Simulation summary

## Cr2MoCo5 (space group Cmmm, no. 65)
SevenNet-0 (machine-learned potential) results
volume per atom: 11.5 A^3/atom

## ordered In0.5Ga0.5As (space group Fd-3m, no. 227)
DFT-PBEsol results
volume per atom: 20.6 A^3/atom

## Ca2AgCuS2F2 (space group P-4m2, no. 115)
DFT-PBEsol results
volume per atom: 15.7 A^3/atom

## Co7Ge3Si (space group P-6m2, no. 187)
DFT-PBEsol results
volume per atom: 11.5 A^3/atom